Simulation summary

Task: estimate the PBEsol result for potassium gallium telluride (KGaTe2) [I4/mcm, No. 140].
Answer: me* 0.25 mₑ

Q: What does MGGAC give for Rb2AsI5 [I4mm, No. 107]?
A: The me* is 0.63 mₑ.

Q: What does r2SCAN+D3(BJ) give for RhClIBr [C2, No. 5]?
A: The me* is 1.17 mₑ.

Q: What does GLLB-SC give for ScAlN2 [R3m] (at 8 GPa) (remark: doubtful)?
A: The me* is 1.81 mₑ.

Task: estimate the rMS-RPBEl result for magnesium calcium fluoride (MgCa2F6) [P-31m, No. 162].
Answer: me* 0.57 mₑ

Q: What does LMBJ give for potassium lithium cadmium sulfide (KLiCdS2) [P2/c, No. 13]?
A: The me* is 0.47 mₑ.

Task: estimate the PBEsol result for strontium calcium magnesium selenide (Sr3CaMg2Se6) [C2, No. 5] (remark: doubtful).
Answer: me* 0.39 mₑ

Q: What does PBEsol+D3(BJ) give for LuBaO6I [P312, No. 149]?
A: The me* is 0.60 mₑ.

Task: estimate the HSE06 result for Sr4AsSbBr2 [P2/m, No. 10].
Answer: me* 0.27 mₑ

Task: estimate the PBEsol result for In2Y2SeS5 [P1, No. 1].
Answer: me* 0.40 mₑ

Task: estimate the PBEsol result for Cs2PbS2O8 [R-3m].
Answer: me* 1.17 mₑ

Task: estimate the PBEsol result for ZrGe2C3 [Imm2, No. 44].
Answer: me* 0.35 mₑ

Task: estimate the mBJ+SOC result for rubidium lithium zinc telluride (RbLiZnTe2) [P3m1, No. 156].
Answer: me* 0.24 mₑ

Task: estimate the PBEsol result for Cr3Rb3Se2S4 [P1, No. 1] (remark: doubtful).
Answer: me* 0.47 mₑ

Q: What does PBEsol give for Pb6S2TeSe3 [Cm, No. 8] (remark: doubtful: the gap is so narrow that the bands may be inverted)?
A: The me* is 0.09 mₑ.

Q: What does TASK give for GaAl3SbAs3 [P3m1]?
A: The me* is 0.13 mₑ.

Task: estimate the r2SCAN+rVV10 result for Pb2P2Te5 [P-3m1, No. 164].
Answer: me* 0.13 mₑ

Task: estimate the PBEsol+SOC result for K3PSe3S [Cm, No. 8] (remark: doubtful).
Answer: me* 1.51 mₑ

Q: What does PBEsol give for AlYPAs [R3m, No. 160]?
A: The me* is 1.37 mₑ.

Task: estimate the AM05 result for rubidium mercury indium selenide (RbHg2InSe4) [I222, No. 23].
Answer: me* 0.29 mₑ

Task: estimate the PBEsol result for LuInSi2O7 [C2].
Answer: me* 0.44 mₑ

Task: estimate the PBEsol result for PuCs2Br5Cl [Cm, No. 8] (remark: doubtful: the gap is so narrow that the bands may be inverted).
Answer: me* 2.60 mₑ

Task: estimate the WC result for lutetium indium sulfide (Lu3InS6) [R3, No. 146].
Answer: me* 0.72 mₑ

Q: What does GLLB-SC give for ordered Mg0.5Hg0.5S [P3m1, No. 156]?
A: The me* is 0.17 mₑ.

Task: estimate the optB88-vdW result for lanthanum silver cadmium antimonide (LaAgCdSb2) [P3m1, No. 156] (remark: doubtful: the gap is so narrow that the bands may be inverted).
Answer: me* 0.27 mₑ

Task: estimate the r2SCAN result for RbICl2 [P6_3/mmc, No. 194].
Answer: me* 1.07 mₑ

Task: estimate the PBEsol result for As2ZrO5 [Cmc2_1, No. 36].
Answer: me* 1.03 mₑ

Q: What does r2SCAN give for barium zinc oxide (BaZn2O3) [Immm, No. 71]?
A: The me* is 0.32 mₑ.

Task: estimate the r2SCAN+D3(BJ)-ATM+SOC result for Rb4H4TeSSe2 [Cm, No. 8].
Answer: me* 0.40 mₑ

Task: estimate the r2SCAN result for Al5P2As2Sb [R3m, No. 160].
Answer: me* 0.33 mₑ

Q: What does PBEsol give for copper niobium vanadium oxide (CuNbVO6) [P1, No. 1] (remark: doubtful)?
A: The me* is 3.98 mₑ.

Task: estimate the r2SCAN result for ordered GaP0.8Sb0.2 [Cm, No. 8].
Answer: me* 0.26 mₑ